Calculated properties

vdW-DF-cx predicts that the FeB-type LaSi (010) surface (No. 62) (7.9 Å film) (remark: doubtful: it includes the strain energy of another functional's geometry) has a surface energy of 1.1 J/m2.
PBE gives an Ir substitutional on Pt in Pt2B (No. 194) (25% Ir) a density of states within about 0.4 eV of the Fermi level of 0.502 states/eV per atom.